| Crystal | Space group | Case | Theory | Remark | Result |
|---|---|---|---|---|---|
| (331)-oriented PtAl2 surface | Fm-3m, #225 | outer planes as cut: Al/Al/Pt/Al at depths of 0.0/0.7/1.0/1.4 Å | optB88-vdW//rev-vdW-DF2 | not checked against measurements; the surface reconstructs far from this termination | E_vac − E_F 4.28 eV |
| β-Si3N4 | - | native N interstitial, charge +2, spin 1/2, about Cs symmetry, nucleus: N with 1 N at 1.17 Å and 2 Si at 1.94 Å, part of the defect, 1.17 Å from the atom with the most spin | r2SCAN on HSE06 geometries | in a test radical the isotropic part was over 25% off the all-electron value | ¹⁴N Fermi contact hyperfine constant -3.44 MHz; ¹⁴N dipolar HFCC A_dip (A∥ = A_iso + 2A_dip) 9.33 MHz |
| a-InGaZnO4 | - | reaction Zn-O + H2O → Zn-OH + H-O of one molecule with one Zn-O bond, at one representative 1.89 Å Zn–O bond, attacked Zn coordinated by 4 O, leaving O by 2 Ga and 1 Zn at 114° and 128° to that bond | PBE0-D3(BJ) on r2SCAN+rVV10 geometries | not checked against measurements; a learned potential made the glass; other bonds change too; the search is unsure in glasses with a metal | insertion energy of the intact molecule from the gas phase to a site beside the bond in the empty glass -0.13 eV |
| aqueous cleavage of the Si-H bond of SiH(SiH3)2-H (a cluster model of silicon) by F⁻ with NH4⁺ | - | with 3 extra water molecules treated explicitly, 1 mol L⁻¹ preassembled etchant, via an associative pathway | r2SCAN-D4/SMD//B3LYP-D4 | this method missed its lab check | ΔG_RC relative to isolated reactants (T = 25 °C) 27.3 kJ/mol; G(TS1) − G(separated reactants) for Si–F formation at 25 °C 70.3 kJ/mol; ΔG(INT) vs. separated reactants (adduct, 25 °C) 63.0 kJ/mol; G(TS2) − G(separated reactants) for the Si–H bond-breaking and H-transfer step at 25 °C 88.1 kJ/mol; Gibbs free energy of the product complex relative to the separated reactants at 25 °C -1.9 kJ/mol |
| gas-phase ion-pair formation e⁻ + InMe(OMe)2 → InMe(OMe)⁺ + OCH3⁻ + e⁻ | - | - | r2SCAN-D4//ωB97X-D3(BJ) | not checked against measurements | thermochemical threshold at 0 K 8.08 eV |
| baddeleyite-type HfO2 | - | Vac_Hf-mediated Zr_Hf diffusion, path: the lowest for long-range travel along one line, charge -4 | HSE06 | a rival form or path lies close; not checked against measurements | activation volume for migration (positive when the barrier increases with pressure) -1.3 Å^3; rate of change of the diffusion barrier with equibiaxial tensile strain in the (001) plane -23 meV/%; dE_m/dε (uniaxial stress ∥ [100], tensile ε > 0) -35 meV/% |
| the gas-phase dissociative electron attachment e⁻ + Mo(CO)5(PF3) → Mo(CO)5⁻ + PF3 | - | - | B2GP-PLYP-D3(BJ)//ωB97X-D3(BJ) | not checked against measurements | thermochemical threshold at 0 K -0.18 eV |
| Ta replacing Al at the 180° (21-30) DW in wurtzite-phase AlN | - | IDB*, kink density 1 per 2.5 cells, wall displacement via kink migration, charge +2, wall coverage one defect per 82 Å² | r2SCAN+rVV10 | not checked against measurements | ΔE‡ for motion of the undefected domain wall, same area of wall 1.025 eV |
| the gas-phase dissociative electron attachment e⁻ + SiCl2(NH2) → SiCl2⁻ + NH2 | - | - | B2GP-PLYP-D3(BJ)//ωB97X-D3(BJ) | not checked against measurements | thermochemical threshold at 0 K 1.60 eV |
| α-quartz SiO2(10-10) with 7.6 vicinal silanols per nm² | - | surface O atom (bonded to H and Si; accepting an H bond from O, donating an H bond to O; level with the surface's top heavy atom; one of 5 alike) | HSE06 ΔSCF on r2SCAN+rVV10 geometries | its lab check passed, but had no case like this | O 1s CEBE (vs. vacuum, calibrated to one measured line) 538.26 eV; O 1s core-level shift with respect to the substrate line 0.17 eV |
| silicon (100)-(2×1) surface, dimer dangling bonds each saturated by one H | - | reaction Si-H* + SiMe3Cl → Si-SiMe3* + HCl (ligand exchange on a hydrogen-ended surface), 1.18 nm² slab cell | transition-state theory on HSE06-D3(BJ)//r2SCAN+rVV10 | not checked against measurements | log₁₀ of the first-order rate constant for reaction from the adsorbed state, in s⁻¹, at 300 °C -3.4; log₁₀ of the first-order rate constant for reaction from the adsorbed state, in s⁻¹, at 400 °C -1.1 |
| clean RuAl(110) slab | - | surface Al atom (bonded to 6 Ru and 4 Al, and to O of the adsorbate; 0.2 Å below the adsorbate-free surface's top heavy atom) beside intact adsorbed WOCl4, adsorbate coverage of 1.00 per nm² | r2SCAN on r2SCAN+rVV10 geometries | at best metastable, as a reacted form is lower | net Bader charge of the aluminum atom in the ground state 2.05 e; Bader charge on Al in the core-hole state, including the charge of the hole 0.75 e |
| ordered Hf0.5Zr0.5O2 | Pc, #7 | Co substitutional on Hf, spin-polarized, total moment 2 μB at charge state +1 and 3 μB at charge state 0, not the lowest-energy structure but a metastable one at charge state 0 | HISS | the same atoms are lower as another defect; a lower electronic state was found; such values missed their lab check | vertical emission energy for radiative capture of an electron by the defect in charge state +1 3.83 eV; vertical electron photoionization energy of the defect in charge state 0 6.39 eV |
| interstitial O in amorphous In-Ga oxide (In:Ga = 1:2) | - | at a site where it rests at charge 0 as a peroxide ion, with O bonded to Ga at 1.91 Å, Ga at 1.94 Å, and O bonded to Ga at 1.99 Å, Ga at 2.03 Å | HSE06 | a learned potential made the glass; not checked against measurements, and a related check on crystals missed; a single hole may be bound too weakly; one site in one model | (0/1-) acceptor level below the conduction band 0.54 eV; (1-/2-) double acceptor level below the conduction band 1.46 eV; (0/1-) acceptor level above the valence band 2.42 eV; (1-/2-) double acceptor level above the valence band 1.50 eV |
| zinc-blende GaAs | F-43m, #216 | Ni substitutional on Ga, defect conc. 1E20/cm3, q = -1, 2 unpaired e⁻, excl. free-carrier scattering | PBEsol (partly with r2SCAN force constants) + T-matrix and Boltzmann transport | the same calculation in r2SCAN missed its lab check on dopants that give free carriers; leaves out scattering by the defect's spin or reorientation; from a small supercell, whose images affect the defect strongly; sensitive to a small gap between the defect's levels | mean rate of pure mass-difference scattering of phonons by defects at 0.5 THz 0.00034 ns⁻¹; mean rate of pure mass-difference scattering of phonons by defects at 1 THz 0.0070 ns⁻¹; mean rate of pure mass-difference scattering of phonons by defects at 1.5 THz 0.065 ns⁻¹; mean rate of pure mass-difference scattering of phonons by defects at 2 THz 0.53 ns⁻¹; mean rate of pure mass-difference scattering of phonons by defects at 3 THz 1.4 ns⁻¹; mean rate of pure mass-difference scattering of phonons by defects at 4 THz 0.22 ns⁻¹ |
| amorphous In-Ga-Zn oxide (In:Ga:Zn = 2:1:1) | - | O atom (bonded to 4 In; 2.78 Å from the defect) at an O vacancy holding two H (charge 0; as two H on metals; the missing O was bonded to 1 In, 1 Ga and 1 Zn; nearest metals Zn at 1.5 Å, Ga at 2.0 Å, In at 2.2 Å, Ga at 2.8 Å and Zn at 3.7 Å) | HSE06 on r2SCAN geometries | such values missed their lab check; a learned potential made the glass | NQCC C_Q for ¹⁷O 1.33 MHz |
| bare (0001) face of cobalt | - | tetrakis(dimethylamido)hafnium adsorbed on a full inhibitor layer of aniline (bound by aniline → C6H6N* + ½ H2; 2.0 per nm²), less one molecule per cell,, lateral cell area: 1.47 nm² | transition-state theory on r2SCAN+rVV10 | not checked against measurements; it binds more strongly between the inhibitors; rates may be too high at low temperature; with estimated vibrations | activation energy of non-dissociative desorption at 250 °C (Arrhenius) 1.14 eV; log10 of the frequency factor for molecular desorption in s⁻¹ at 250 °C 19.1; log10 of the molecular desorption rate constant in s⁻¹ at 150 °C 5.5; log10 of the molecular desorption rate constant in s⁻¹ at 250 °C 8.1; log10 of the molecular desorption rate constant in s⁻¹ at 350 °C 9.9 |
| free-standing wz-ZnO(0001) (bulk space group P6_3mc, thickness of 3 cation layers) | - | 2 H⁺ on the negative surface balanced by as many OH⁻ on the positive surface, adsorbed in a 36 Å² (2×2) cell | r2SCAN on r2SCAN+rVV10 geometries | not checked against measurements; rough, as the bare film leaves this phase | E_ads per charge pair put on the faces of the bare film by taking up H2O (negative if favourable) -1.220 eV |
| gas-phase dissociative electron attachment e⁻ + Mg(iPr-amd) → Mg + iPr-amd⁻ | - | iPr-amd: N,N'-diisopropylacetamidinato | r2SCAN-D4//ωB97X-D3(BJ) | not checked against measurements | thermochemical threshold at 0 K 0.85 eV |
| *Si2H6 → *SiH3SiH2 + *H on the Co/Si-terminated CoSi2(110) facet | - | - | r2SCAN+rVV10//rev-vdW-DF2 | the same calculation in rev-vdW-DF2 missed its lab check; it probably has a faster way to split; no saddle was found on the path; a reactant or product has no intact minimum; further bonds break past the saddle | energy of the highest point on the proposed path relative to the gas-phase reactant -0.27 eV |
| three-coordinated Si defect (2 × Si, 1 × O neighbors) near the interface of Si(001) with a SiO2/Hf0.5Zr0.5O2 stack, SiO2 next to the Si | - | 0.6 Å into the silicon from its upper (001) interface with SiO2 (interface 1) | HISS | one site in one model; shallow levels aren't counted | preferred charge state for a Fermi level at the Si valence-band edge 1 e; stable charge state at the Si CBM 0.00 e |
| Σ57 (445)[1-10] symmetric tilt grain boundary in CsCl-type RhAl | - | - | r²SCAN | a lower structure may exist | maximum interstitial hole radius (hole center to nearest nucleus) 2.08 angstrom |
| single Bi adatom on a free-standing pristine 1H-TaS2 monolayer | - | - | r2SCAN+rVV10 on rev-vdW-DF2 geometries | not checked against measurements; noisy, as this method makes the sheet falsely magnetic | E_b for penetration through the sheet, from the landing site 5.94 eV |
| adsorbate-free Ir (111) facet | - | C atom (in C2H6NSi; bonded to 3 H and N; one of 2 alike) of reacted SiH3(NMe2) (split into C2H6NSi (on Ir) and 3 × H (on Ir)), adsorbate coverage of 0.98 per nm² | r2SCAN ΔSCF on r2SCAN+rVV10 geometries | not checked against measurements; other products may be lower; the hole is probably overscreened in this small cell; a charge-transfer final state, so the main line may lie higher | core-level C 1s binding-energy shift (relative to C bonded to 3 H and N in gaseous SiH3(NMe2), after adding the adsorbate-free surface's work function) -0.03 eV; final-state (screening) part of the C 1s shift (relative to C bonded to 3 H and N in gaseous SiH3(NMe2), after adding the adsorbate-free surface's work function) -1.58 eV |